Simulation summary

[SevenNet-l3i5 (machine-learned potential)] Mo₄Ir₃Pt in #42: V/N = 15.1 Å3/atom